Computed values

## R-phase BiFeO<sub>3</sub>, -1% biaxial strain in the (10-10) plane
r2SCAN meta-GGA results
calculated minimum direct band gap: 1.923 eV

## ordered CdTe<sub>0.25</sub>Se<sub>0.75</sub> (Pm-3m, #221)
SCAN results
remark: doubtful: it includes the strain energy of another functional's geometry
E<sub>form</sub>: -0.49 eV/atom

## ordered In<sub>0.75</sub>Al<sub>0.25</sub>P (I-42m, #121)
r2SCAN meta-GGA results
cell volume per atom: 24.3 A^3/atom

## ordered Sr<sub>0.5</sub>Ca<sub>0.5</sub>O (R-3m, #166)
HSE12 results
calculated band gap E<sub>g</sub>: 5.40 eV

## CoSiTi (Pnma, #62)
DFT-LDA results
cell volume per atom: 12.3 A^3/atom

## F<sub>6</sub>KNaTi (P312, #149), +2% biaxial strain in the (10-10) plane
r2SCAN+D3(BJ) results
average high-frequency dielectric constant: 1.945
n<sub>∞</sub> (orientational average): 1.395

## TlBiO4 (Cmmm)
r2SCAN+rVV10 results
remark: doubtful: a reported test of magnetic order or of stability may not show what is said of it
calculated band gap E<sub>g</sub>: 0.00 eV

## CaCu<sub>2</sub>P<sub>2</sub> (I4/mmm, #139)
HSE06 hybrid DFT results
lowest Γ-point phonon frequency excluding acoustic modes (imaginary reported as negative): -89.63 cm⁻¹